Calculated properties

a mean-field microkinetic model on rev-vdW-DF2 (worse than guessing on published processes) gives thermal ALD of Ni2Al3 on Al-terminated Ni2Al3(10-11) from Ni(EtCp)2, then Al(CH3)3, then H2 (doses: 10 Pa for 2 s then 100 Pa for 10 s then 100 Pa for 10 s, with 5 s purges) (remark: this model missed its lab check; the model has no sink for the precursor's carbon, so any that stays limits growth; no growth of Ni2Al3, with solid C favoured; that may be false, as this functional puts deposition too far uphill) a net Al loading per cycle at T = 200 °C of 0.00 atoms/nm², a net Ni loading per cycle at T = 200 °C of 0.00 atoms/nm², a net Al loading per cycle at T = 300 °C of 0.00 atoms/nm² and a net Ni loading per cycle at T = 300 °C of 0.00 atoms/nm².
a mean-field microkinetic model on optB88-vdW//rev-vdW-DF2 (worse than guessing on published processes) gives three-step thermal ALD of NiAl with Ni(CO)₄, AlI₃ and H₂ pulses, in that order, on Al-terminated NiAl(100) (doses: 10 Pa for 2 s then 100 Pa for 10 s then 100 Pa for 10 s, with 5 s purges) (remark: this model missed its lab check; growth from the precursor alone may be false; the model has no sink for the precursor's carbon, so any that stays limits growth; saturation is unsure, as dense layers rebuild the surface; no growth of NiAl, with solid C favoured; that may be false, as this functional puts deposition too far uphill; the precursor alone deposits more if its residues can form a compound) a net Al loading per cycle at T = 100 °C of 0.00 atoms/nm² and a net Ni loading per cycle at T = 100 °C of 0.00 atoms/nm².
a mean-field microkinetic model on rev-vdW-DF2 (worse than guessing on published processes) gives thermal ALD of CuAl2 on Al/Cu-terminated θ-CuAl2(101) from Cu(hfac)2, then AlCl3, then H2 (doses: 10 Pa for 2 s then 100 Pa for 10 s then 100 Pa for 10 s, with 5 s purges, hfac: hexafluoroacetylacetonate) (remark: this model missed its lab check; the precursor already loosens a ligand as it lands; the model has no sink for the precursor's carbon, so any that stays limits growth; saturation is unsure, as dense layers rebuild the surface; no growth of CuAl2; that may be false, as this functional puts deposition too far uphill) a net Al loading per cycle at T = 400 °C of 0.00 atoms/nm² and a net Cu loading per cycle at T = 400 °C of 0.00 atoms/nm².
a mean-field microkinetic model on r²SCAN+rVV10//rev-vdW-DF2 (worse than guessing on published processes) predicts that thermal ALD of ZrAl3 on Al-terminated D023-ZrAl3(110) from Zr(N(CH3)2)4, then Al(CH3)2Cl, then H2 (doses: 10 Pa for 2 s then 100 Pa for 10 s then 100 Pa for 10 s, with 5 s purges) (remark: this model missed its lab check; growth from the precursor alone may be false; the model has no sink for the precursor's carbon, so any that stays limits growth; saturation is unsure, as dense layers rebuild the surface; no growth of ZrAl3, with solid ZrC favoured; that may be false, as this functional puts deposition too far uphill; not yet steady) has a net Al loading per cycle at T = 200 °C of 0.044 atoms/nm² and a net Zr loading per cycle at T = 200 °C of 0.018 atoms/nm².
a mean-field microkinetic model on rev-vdW-DF2 (worse than guessing on published processes) predicts that thermal ALD of CuAl on Al/Cu-terminated η2-CuAl(001) (axes b < c < a) from Cu(P(CH3)3)(acac), then Al(C2H5)3 (doses: 10 Pa for 2 s then 100 Pa for 10 s, with 5 s purges, acac: acetylacetonate) (remark: this model missed its lab check; growth from the precursor alone may be false; the model has no sink for the precursor's carbon, so any that stays limits growth; saturation is unsure, as dense layers rebuild the surface; no growth of CuAl, with solid Al2O3 favoured; that may be false, as this functional puts deposition too far uphill; the co-reactant alone keeps depositing its own metal) has a net Al loading per cycle at T = 200 °C of 0.00 atoms/nm² and a net Cu loading per cycle at T = 200 °C of 0.00 atoms/nm².